Simulation summary

crystal  space group  theory  volume [A^3/atom]
Cl$_{8}$Cs$_{2}$Hg$_{2}$Pd  C2/m  DFT-r2SCAN  30.5
CoFe$_{4}$Sb$_{4}$  I4/m  DFT-r2SCAN  18.8